We ran r2SCAN on He_i diffusion in RuO2 (space group P42/mnm) (highest-energy TS for 3D migration, He coordination: 4 O + 3 Ru) (remark: run without spin, though r2SCAN would give the crystal moments) and found that its shortest helium-oxygen distance is 1.81 Å, its shortest helium-ruthenium distance is 1.99 Å, its distance from He to the nearest ideal O lattice site is 1.68 Å and its He jump distance is 3.17 Å.